Computed values

Crystal, Space group, System, experiment, Method, Remark, Result
HgTeSe2, C2/m, "2D sheet, 3-layer slab", -, HSE06+D3, -, cleavage energy 0.40 J/m2
CaYS2(110), P4/mmm, 8.3 Å slab, -, DFT-LDA, doubtful, work function 2.54 eV
BaAl2S4, P4/nbm, -, "BaAl2S4 (cubic, Pa-3): band gap 4.1 eV", hybrid DFT (HSE06), -, theoretical widest gap near the Fermi level 4.919 eV; theoretical gap between filled and empty levels 4.919 eV
Pb4Sn2Te3Se3, C2/m, -, -, OFR2, doubtful: it includes the strain energy of another functional's geometry, formation energy -0.45 eV/atom
RbTlS5, Cm, "Te_{S} center (site 3 of 3), 1/20 substitution", -, DFT (r2SCAN), -, substitution energy 0.20 eV
In5AsSb4(010), Cm, 4.6 Å slab, -, DFT (r2SCAN), -, mean distance to the nearest neighbour 2.719 Å; distance between the film's outermost nuclei 3.110 Å; shortest distance between two atoms 2.594 Å
Ti2Zn5Si(100), Pbam, 5.5 Å slab, -, hybrid DFT (HSE06), -, theoretical band gap 0.00 eV
Rh3Sn4, R-3m, -, -, DFT (r2SCAN), -, formation energy -0.40 eV/atom
HfTi3P2, I4mm, -, -, DFT (r2SCAN), -, lattice constant a 3.622 Å; lattice constant c 14.07 Å
γ′-Fe3PtN, -, "C_{N} center, dopant: C, 25%", -, DFT (r2SCAN), -, density of states within about 0.4 eV of the Fermi level 0.686 states/eV per atom; spin polarisation near the Fermi level -71.78 %; net spin moment of the cell 35.49 μB; largest spin moment on one atom 2.811 μB
V4Rh5, -, "slab model of the (100) surface, film thickness ~8 Å, {110}-oriented with respect to the parent cubic axes", -, hybrid DFT (HSE06), -, theoretical band gap 0.00 eV
TiRhCoSn(110), F-43m, 8.7 Å slab, -, rVV10, not the ground state; doubtful: it includes the strain energy of another functional's geometry, surface energy 1.49 J/m2
Al6PAs5, Cm, -, -, PET-OMAD-S (machine-learned potential), -, bulk modulus 70 GPa
CaAg2Ga, R-3m, -, -, DFT-LDA, doubtful: it includes the strain energy of another functional's geometry, formation energy -0.28 eV/atom
Nb3CoC4, Pm-3m, -, -, PET-OMat-S (machine-learned potential), doubtful: the cell and its end members may not have kept one structure, energy of mixing from NbC and CoC in the Fm-3m structure 71.52 meV/atom
Hf3Ir3GaGe2, P-62m, -, -, PET-OMAD-S (machine-learned potential), -, elastic constant C44 85.37 GPa; Poisson's ratio (Hill average) 0.308; longitudinal speed of sound in a polycrystal 4.478 km/s; transverse speed of sound in a polycrystal 2.358 km/s; elastic Debye temperature 310.9 K